According to PBEsol, rutile TiO2 with 2 V for Ti and 2 N for O in 8 formula units (lowest arrangement found, stress-free, space group P1, the ideal rutile cell's axes a ≤ b) (remark: not checked against measurements; the cell is polar, so this may be a frozen ferroelectric's response; undoped rutile TiO2 comes out much too soft; includes local shifts around the defects) has an ionic polarization from formal charges of 40.1 μC/cm².
At the r2SCAN with semicore states level, an O atom (bonded to 2 In and 1 Ga at 1.84 to 2.29 Å) in InGaZnO$_4$ (amorphous, quench rate = 270 K/ps) (defect-free, quenched sample 6) (remark: such values missed their lab check; a learned potential made the glass) shows a quadrupole coupling C_Q of ¹⁷O of 5.92 MHz.
At the PBE0-D3(BJ)//ωB97X-D3(BJ) level, the gas-phase ion-pair formation e⁻ + AgCl(PMe3) → AgCl⁻ + PMe3⁺ + e⁻ (remark: not checked against measurements) shows a thermochemical threshold energy at 0 K of 7.96 eV.
At the scalar-relativistic ωB97M-V level, an isolated pair of neutral He and Bi atoms (lowest electronic state found, head-on collision, by centre-of-mass energy) (remark: not checked against measurements; lacks spin-orbit coupling, which matters here) shows a distance of closest approach (at 1 eV) of 2.155 Å, a distance of closest approach (at 3 eV) of 1.635 Å, a distance of closest approach (at 10 eV) of 1.267 Å, a distance of closest approach (at 30 eV) of 0.996 Å and a distance of closest approach (at 100 eV) of 0.720 Å.
At the r2SCAN on r2SCAN+rVV10 geometries level, the reaction La-O + NH3 → La-NH2 + H-O of one molecule with one La-O bond in amorphous LaAlO3 (at one 2.45 Å bond picked as typical, with the attacked La bonded to 6 O, and the leaving O to 1 Al and 3 La at angles of 99°, 112° and 121° to the bond) (remark: not checked against measurements; a learned potential made the glass; other bonds change too; the search is unsure in glasses with a metal) shows an energy of the molecule beside the bond before it reacts (relative to the free gas and the empty glass) of 2.05 eV.
According to PBEsol on r2SCAN+rVV10 geometries, a free-standing fluorite (Fm-3m) CeO$_2$(110) slab with 8 cation layers (with 4 H2O taken up on each face per 42 Å² cell) (remark: not checked against measurements; sensitive to the arrangement of H) has a magnitude of the difference between its faces' vacuum levels of 0.00 eV.
According to HISS, H_i in a-In-Ga-Zn-O (In:Ga:Zn = 10:1:1) (mean over sites) (remark: a learned potential made the glass; not checked against measurements; some of its traps are shallow in r2SCAN, and may ionise in a larger cell) has a transition level below conduction band (+1/-1) of -0.85 eV and a transition level below conduction band (+1/-1, after any downhill hop at each charge) of -0.83 eV.
According to r²SCAN, V_O with NH added, near the amorphous HfO$_2$/amorphous InGaZn$_4$O$_7$ interface (0.6 Å into the amorphous InGaZn4O7 from interface 1) (remark: one site in one model; not checked against measurements) has a binding energy (positive if bound) relative to a free NH radical (charge +1 before and after) of 3.96 eV and a binding energy (positive if bound) relative to a free NH radical (charge 0 before and after) of 5.57 eV.